Formula  Space group  Theory  Remark  Energy of mixing from In5SnSb3Te and In5SnAs3Te in the P1 structure [meV/atom]
In5SnSb2AsTe  P1  PBEsol+D3  doubtful: it includes the strain energy of another functional's geometry  2.139